First-principles data

| compound | space group | functional | donor level depth EC − ED (hydrogenic model) [meV] | effective Bohr radius of a hydrogenic donor [angstrom] | effective static dielectric constant seen by a point charge |
|---|---|---|---|---|---|
| ordered CdSe0.2S0.8 | Cmc2_1 | r2SCAN+rVV10 | 26.4 | 30.4 | 8.9 |
| Mg2ZnSeS2 | Cmc2_1 | r2SCAN meta-GGA | 69.3 | 14.4 | 7.2 |
| CaLaAlO4 | I4mm | DFT-LDA | 27.3 | 12.0 | 21.7 |
| Ag2MgSiTe4 | I-42m | r2SCAN+rVV10 | 22.3 | 32.9 | 9.8 |
| wurtzite-stannite copper cadmium germanium sulfide | - | r2SCAN meta-GGA | 20.1 | 34.7 | 10.3 |
| rock-salt MgS | Fm-3m | r2SCAN meta-GGA | 30.3 | 16.5 | 14.3 |
| Sr2LaSbO6 | P21/c | r2SCAN meta-GGA | 50.56 | 8.1 | 17.8 |